- rhombohedral Y<sub>4</sub>N<sub>3</sub>(11-20) (R-3m, rhombohedral), 3.5 Å thick layer: HSE06 (remark: doubtful: it includes the strain energy of another functional's geometry) surface energy 1.11 J/m2
- orthorhombic Cr<sub>3</sub>Pt<sub>5</sub> (Cmmm, orthorhombic): r²SCAN E<sub>form</sub> -0.32 eV/atom
- HfZr2Se2Te4 (Cm): r2SCAN+D3(BJ) density of electronic states g(E) within roughly 0.2 eV on either side of the Fermi level 0.138 states/eV per atom
- tetragonal Rb<sub>2</sub>MgSnTe<sub>4</sub> (I-42m, tetragonal): PBEsol E<sub>form</sub> -0.73 eV/atom
- tetragonal ScRu<sub>2</sub>Ge<sub>2</sub> (I4/mmm, tetragonal), neutral vacancy on the Ge sublattice, supercell size: 25 atoms: PBEsol density of electronic states g(E) within roughly 0.4 eV on either side of the Fermi level 0.630 states/eV per atom
- monoclinic Ag<sub>6</sub>Al (C2/m, monoclinic): r2SCAN+D3(BJ)-ATM computed E<sub>g</sub> 0.00 eV
- cubic KSrRhH<sub>6</sub>(110) (F-43m, cubic), 5.4 Å thick layer: HISS (remark: doubtful: it includes the strain energy of another functional's geometry) surface energy 0.36 J/m2
- tetragonal TiCoPdGa (I-4m2, tetragonal), Ge replacing Ga, sublattice concentration 1/8: BEEF-vdW density of electronic states g(E) within roughly 0.4 eV on either side of the Fermi level 0.716 states/eV per atom
- tetragonal FeNi<sub>4</sub>Zn<sub>3</sub> (P4/mmm, tetragonal), Pt replacing Ni (next to 4 Ni and 8 Zn), doped with 12.5% platinum: GAM density of electronic states g(E) within roughly 0.4 eV on either side of the Fermi level 0.525 states/eV per atom, spin polarisation near the Fermi level -36.55 %, total spin magnetic moment of the cell 7.473 μ_B, largest atomic spin magnetic moment 2.957 μ_B
- cubic PdSe<sub>2</sub>, vanadium replacing Pd, sublattice concentration 1/8: PBEsol density of electronic states g(E) within roughly 0.4 eV on either side of the Fermi level 0.610 states/eV per atom
- hexagonal Ba<sub>2</sub>TlPCl<sub>2</sub> (P-6m2, hexagonal): r²SCAN computed minimum direct band gap 0.866 eV
- monoclinic AgNCO (P2<sub>1</sub>/m, monoclinic), Ge replacing C, doped with 12.5% germanium: HSE06+D3(BJ) (remark: doubtful: the cells may differ in a second way, such as a distortion that only some of them made, so their differences needn't come from the stated change) computed largest E<sub>g</sub> near the Fermi energy 3.236 eV, computed HOMO-LUMO energy gap ΔE<sub>HL</sub> 3.236 eV